{"formula": "Zn3NaRbO4", "sg": "Cm", "xc": "HSE06", "computed least direct gap [eV]": 2.93}
{"formula": "Pt4Si(023)", "sg": "Pbcm", "xc": "r2SCAN", "work function [eV]": 5.42}
{"formula": "SrGeTeO6", "sg": "P312", "xc": "HSE06", "computed band gap [eV]": 5.13}
{"formula": "LuCrO3", "sg": "Pnma", "xc": "HSE06", "Young's modulus in HSE06 [GPa]": 284, "shear modulus [GPa]": 110.8, "bulk modulus [GPa]": 215, "shear modulus of the softest plane and direction [GPa]": 93.2}
{"formula": "Ni2Ca3O7", "sg": "Cmc21", "xc": "r2SCAN", "bulk modulus [GPa]": 155}
{"formula": "MgAs2", "sg": "I4122", "xc": "AFQMC on cohesion (against r2SCAN+rVV10)", "correction by AFQMC to the cohesive energy [eV per atom]": -0.14}
{"formula": "Zr2Fe3Ge", "sg": "P63/mmc", "xc": "r2SCAN", "formation energy [eV/atom]": -0.39}
{"formula": "Ca5(BO3)3F", "sg": "Cm", "case": "(20-1) surface", "xc": "r2SCAN", "surface energy [J/m2]": 0.68}
{"formula": "SmTlS2", "sg": "R-3m", "xc": "DD-RSH-CAM", "remark": "4f levels left out", "computed band gap [eV]": 2.42}
{"formula": "HfZnO3(01-12)", "sg": "R-3c", "xc": "r2SCAN", "surface energy [J/m2]": 1.33}
{"formula": "YTa3N6", "sg": "Ia-3", "xc": "r2SCAN", "bulk modulus [GPa]": 212}
{"formula": "Ga6Cr2Zr3(011)", "sg": "Pmmn", "xc": "PBEsol", "work function [eV]": 4.43}
{"formula": "Ba5OS4", "sg": "I4", "xc": "r2SCAN", "formation energy [eV/atom]": -2.43}
{"formula": "TlZr3C2", "sg": "P63/mmc", "xc": "r2SCAN", "volume [Å³/atom]": 16.7}
{"formula": "Cs2Al2O9P2", "sg": "P-1", "xc": "HSE06", "net magnetic moment [μB/atom]": 0.00}
{"formula": "HgK2GeSe4", "sg": "I-42m", "xc": "r2SCAN", "net magnetic moment [μB/atom]": 0.00}